Calculated properties

CsCo2P2 (space group I4/mmm, #139)
functional: MACE-MPA-0 (machine-learned potential)
compression modulus: 58 GPa

LaAl3Ge2 (space group P63/mmc, #194)
functional: r2SCAN
average DOS within approximately ±0.4 eV of the Fermi level: 0.380 states/eV per atom

thallium triiodide (space group Pnma, #62), (001)-oriented surface, 4.8 Å slab
functional: HSE12
EA: 3.78 eV

CdBiS2Cl (space group C2/m, #12), neutral Bi antisite on the Cd site (next to 6 S), periodic cell with 30 atoms
functional: M05
maximum spin magnetic moment on a single atom: 0.049 μ_B